Calculated properties

PET-MAD-S 1.6 (machine-learned potential) predicts that a gallium-for-indium substitution (Ga_In) in Mg₈Ag₂In in #44 (sublattice concentration 1/4) has an energy of substitution of -0.19 eV.
DFT (LDA) predicts that a gold-for-cadmium substitution (Au_Cd) (site 1 of 2) in Mg₅Cd₃S₈ in #81 (sublattice concentration 1/6) (remark: doubtful: it includes the strain energy of another functional's geometry) has an energy of substitution of 2.46 eV.
DFT (LDA) predicts that F substituting for C (site 1 of 3) in Ti3MoC3N in R3m (1 in 12) (remark: doubtful: it includes the strain energy of another functional's geometry) has an energy of substitution of -2.78 eV.
DFT-HSE06 predicts that a cadmium-for-zinc substitution (Cd_Zn) in Cu₉Zn₂Ge in #123 (sublattice concentration 1/8) has an energy of substitution of 0.47 eV.
PET-OMat-S (machine-learned potential) predicts that Lu substituting for Sr in tetragonal SrHfO3 in I4/mcm (1 in 6) (remark: doubtful: the cell's symmetry or starting geometry may have kept it from a lower structure) has an energy of substitution of 1.04 eV.
DFT-PBEsol predicts that a mercury-for-gallium substitution (Hg_Ga) in Cr₃GaN in #166 (sublattice concentration 1/7) has an energy of substitution of 1.28 eV.
optB88-vdW gives a cadmium-for-gallium substitution (Cd_Ga) in Ba₂Mg₂Ga in #2 (sublattice concentration 1/6) (remark: doubtful: it includes the strain energy of another functional's geometry) an energy of substitution of 0.28 eV.
DFT-r2SCAN gives Ge substituting for As (site 2 of 4) in BaIn2As2 in P2/m (1 in 16) an energy of substitution of 1.39 eV.